{"compound": "low-cristobalite SiO2(101) (single-silanol coverage: 4.9 nm⁻²)", "system": "band of the O-H stretch of weakly hydrogen-bonded OH bonded to Si (the higher in wavenumber of 2 such; one mode per cell) at the reacting site before the step Hf-O-H* + TiCl4 → Hf-O-TiCl3* + HCl (earlier: HfCl4 binds at O-H and loses Cl as HCl, then H2O replaces the grafted group's Cl with OH, releasing HCl (three times)), 1.6 nm² cell", "method": "rev-vdW-DF2", "d_avg of the bonds involved in the stretching mode [Å]": 0.975}